crystal	symmetry	case	measured	method	remark	result
monoclinic WMgYNaO6	Pc, monoclinic	-	-	DFT (r2SCAN)	-	formation energy per atom -2.89 eV per atom
monoclinic OsAsSe	P2_1/c, monoclinic	-	-	hybrid DFT (HSE06)	-	computed smallest valence-to-conduction band separation at the same k-point 2.15 eV; bandgap calculated with spin–orbit coupling (SOC) 1.77 eV
tetragonal Cd5OS4	I-4m2, tetragonal	neutral cadmium monovacancy (V_Cd)	-	r2SCAN+rVV10	-	change in net magnetic moment per vacancy 0.00 Bohr magnetons
orthorhombic NbSi	Pnma, orthorhombic	-	-	DFT (r2SCAN)	-	average energy of a set of vacancies 0.93 eV
hexagonal GaV3C2	P6_3/mmc, hexagonal	-	-	DFT (r2SCAN)	-	ρ 6.31 g/cm3; energy relative to the most stable decomposition products -2 meV/atom; cohesive energy of the solid 5.95 eV per atom; D(E_F) 0.57 per eV per atom
Fe11O12	P-1	-	-	r2SCAN+U+rVV10	-	bulk modulus B 177 GPa
monoclinic V4Zn2O9(10-2)	C2/c, monoclinic	-	-	r2SCAN+U+rVV10	-	surface energy σ 1.18 J m⁻²
Sc6Pt5Ge	P2/m	-	-	DFT (r2SCAN)	-	total magnetic moment per atom 0.00 Bohr magnetons per atom
hexagonal Sn4Zr5	P6_3/mcm, hexagonal	-	-	r2SCAN+rVV10	-	bulk modulus B 114 GPa
tetragonal FeMo2B2(201)	P4/mbm, tetragonal	-	-	DFT (r2SCAN)	on (201), nearest to Mo	ΔE‡_diss(H2O*, r²SCAN) 0.77 eV; H2O dissociation TS energy (r2SCAN) -0.073 eV
monoclinic Ge2AsTe6	C2/c, monoclinic	-	-	r2SCAN+rVV10	-	shear modulus 14 GPa; Young's modulus (Y) 37 GPa
monoclinic Al3PSe2S	Cm, monoclinic	-	-	r2SCAN+rVV10	-	total magnetic moment per atom 0.00 Bohr magnetons per atom
LaCoSbO	P4/nmm	-	-	DFT (r2SCAN)	-	mean atomic volume 19.5 A^3/atom
cubic ordered Mg0.75Zn0.25Se	P-43m, cubic	-	-	the study of doping limits (r2SCAN, against HSE06's band edges)	-	n-type doping limit (E_CBM − E_F) -0.19 eV
HfCuGe2	P4/nmm	(112) surface	-	DFT (r2SCAN)	on (112), with the saddle 0.65 eV below the gas	E_a(H2O(g) dissociative adsorption, r2SCAN) 0.00 eV
orthorhombic Al5Ni2Ba(011)	Immm, orthorhombic	no spin	-	DFT (r2SCAN)	-	work function 2.33 eV
tetragonal In2Se2S	I4_1md, tetragonal	fluorine in an interstitial position (F_i)	-	r2SCAN+rVV10	-	volume change on inserting one F atom -15.8 Å^3; change in total magnetic moment of the cell on adding one F atom 0.00 Bohr magnetons
TiV2	I4/mmm	(001) surface	-	the study of adsorption in HSE06+D4 (starting from r2SCAN's structures)	-	E_ads of OH (HSE06+D4) -1.93 eV
monoclinic ZnAg2SiSeS3	Cm, monoclinic	-	-	hybrid DFT (HSE06)	-	computed smallest valence-to-conduction band separation at the same k-point 2.18 eV; bandgap calculated with spin–orbit coupling (SOC) 2.05 eV
orthorhombic InLiGe2O6	Pbca, orthorhombic	-	-	DFT (r2SCAN)	-	formation energy per atom -1.93 eV per atom
Al2ZnO4 spinel	Fd-3m, cubic	-	-	DD-RSH-CAM with spin-orbit coupling	-	computed band gap E_g 7.99 eV
PrCuGa2	Cmmm	(131) surface	-	BEEF-vdW, on RPBE's structures	-	H adsorption energy (BEEF-vdW) -0.27 eV; S adsorption energy (BEEF-vdW) -2.19 eV; BEEF-vdW adsorption energy difference (H minus S) 1.92 eV
monoclinic GeNbTe6	C2/m, monoclinic	-	-	r2SCAN+rVV10	-	elongation of the equilibrium crystal shape 1.33; flatness of the crystal's equilibrium form 1.73; relative area of the most exposed facet family in the Wulff construction 29 %; Wulff-averaged surface energy 0.29 J m⁻²; ΔE_f (5 nm particle) -0.155 eV per atom; equilibrium crystal shape (ECS) sphericity Ψ 0.83
scheelite-type WCaO4	-	-	bulk modulus = 76.5 GPa (scheelite, single crystal, 298 K, adiabatic), shear modulus = 37.18 GPa (tetragonal, 295 K, Hill average of measured adiabatic single-crystal elastic constants), Young's modulus = 96 GPa	hybrid DFT (HSE06)	-	bulk modulus calculated with the HSE06 hybrid functional 78 GPa; G_HSE06 36 GPa; HSE06 Young's modulus 93 GPa